DFT results

| Compound | Space group | Functional | Result |
|---|---|---|---|
| RhPd5 | Cmmm | DFT (r2SCAN) | Im ε$_{inter}$ at ħω = 0.5 eV 107; Im ε$_{inter}$ at ħω = 0.75 eV 77; Im ε$_{inter}$ at ħω = 1 eV 49; Im ε$_{inter}$ at ħω = 1.25 eV 37; Im ε$_{inter}$ at ħω = 1.5 eV 30; Im ε$_{inter}$ at ħω = 2 eV 21 |
| CeCuAl$_{3}$ | I4mm | DFT (r2SCAN) | EFG tensor eigenvalue V$_{zz}$ for Cu 0.64 ×10²¹ V/m²; EFG asymmetry (Cu) 0.02; Cu NQCC (absolute value) 3.42 MHz; frequency of the uppermost Cu NQR line 1.71 MHz |
| ordered Cs$_{0.5}$Na$_{0.5}$AgSe | P$\bar{3}$m1 | r2SCAN+rVV10 | nearest-neighbour Ag–Se distance 2.65 Å; nearest-neighbour Na–Ag distance 3.04 Å; nearest-neighbour Cs–Se distance 3.68 Å |
| Rb$_{3}$Ca$_{2}$MgCl$_{9}$ | P$\bar{3}$m1 | r2SCAN+rVV10 | nearest-neighbour Mg–Cl distance 2.48 Å; nearest-neighbour Ca–Cl distance 2.66 Å; nearest-neighbour Rb–Cl distance 3.68 Å |
| TaIrGa | P$\bar{6}$2m | DFT (r2SCAN) | perceptual lightness L* 78; CIELAB a* -2; b* (CIELAB color) -2; metric chroma C*$_{ab}$ 3 |
| Rh2CoGa | P4/mmm | DFT (r2SCAN) | shear modulus μ 86.1 GPa; E 228 GPa; ν 0.32; D$_{calc}$ 10.5 g/cm^3; bulk modulus (K) 216 GPa; A$_{U}$ 0.81 |
| La$_{3}$RhPdPtSn$_{3}$ | P$\bar{6}$ | DFT (r2SCAN) | bare conduction-electron plasma energy E$_{p}$ 2.68 eV; minimum unscreened plasma energy over polarizations 2.26 eV; lowest volume plasmon energy E$_{p}$ 13.48 eV; total solar absorptance of an opaque surface 49 %; luminous transmittance of a 10 nm thick film 25 %; spectral width of the indefinite-permittivity range 0.00 eV |
| LaZn2As2 | P-3m1 | DFT (r2SCAN) | bare conduction-electron plasma energy E$_{p}$ 3.90 eV; minimum unscreened plasma energy over polarizations 1.37 eV; lowest volume plasmon energy E$_{p}$ 14.18 eV; total solar absorptance of an opaque surface 56 %; luminous transmittance of a 10 nm thick film 32 %; spectral width of the indefinite-permittivity range 0.60 eV |
| Y$_{2}$NiRh$_{4}$P$_{3}$ | P$\bar{4}$m2 | DFT (r2SCAN) | formation energy from the elements -1.08 eV per atom |
| V$_{3}$S$_{2}$ | I4/mmm | r2SCAN+rVV10 | volume-normalized absorption cross section of a small nanosphere in water (400–700 nm) 13 μm²/μm³; volume-normalized absorption cross section of a small nanosphere in water (700–1350 nm) 5.2 μm²/μm³ |
| ScCo2P2 | P4/nmm | DFT (r2SCAN) | number of 3d electrons per scandium atom in filled states 2.0; DOS-weighted average of E − E$_{F}$ over occupied Sc 3d states -2.62 eV; number of 3d electrons per cobalt atom in filled states 8.0; DOS-weighted average of E − E$_{F}$ over occupied Co 3d states -2.29 eV; number of 3p electrons per phosphorus atom in filled states 3.7; DOS-weighted average of E − E$_{F}$ over occupied P 3p states -5.13 eV |
| La3Mg4Cu4 | Immm | DFT (r2SCAN) | perceptual lightness L* 85; CIELAB a* -1; b* (CIELAB color) 6; metric chroma C*$_{ab}$ 6 |
| ordered Rb$_{0.5}$K$_{0.5}$PbCl$_{3}$ | Amm2 | r2SCAN+rVV10 shifted to the HSE06 gap | refractive index along the a axis at 589 nm 1.99; n (E ∥ b, λ = 589 nm) 1.93; n$_{c}$(589 nm) 1.93 |
| Sr2Ca(PO4)2 | R-3m | hybrid DFT (HSE06) | calculated smallest direct band-gap energy E$_{g}$,dir 7.57 eV; calculated E$_{g}$^SOC 7.40 eV |
| Cs$_{2}$U$_{2}$O$_{5}$F$_{2}$ | C2/m | r2SCAN+U shifted to the HSE06 gap | direct absorption edge (α = 1 μm⁻¹) 3.87 eV; calculated offset of the absorption onset above the band gap 0.65 eV; direct absorption edge (α = 10 μm⁻¹) 5.07 eV; direct absorption coefficient at 589 nm 0.00 per μm; photovoltaic efficiency limit of a 0.5 μm film from direct optical transitions 0.6 % |
| Cu$_{6}$InGe | Pmm2 | DFT (r2SCAN) | B$_{0}$ 134 GPa |